DFT results

1. substitutional H at a top-layer Al site of the Al-terminated NiAl(100) surface, H sits at the side of the vacancy, whose formation is included: RPBE on rescaled rev-vdW-DF2 geometries (remark: the same calculation in rev-vdW-DF2 missed its lab check on pure metals; metastable, as the impurity lies lower away from the site) segregation energy E$_{seg}$ with respect to the same type of site at a depth of 5.7 Å (negative if this site is favoured) -1.79 eV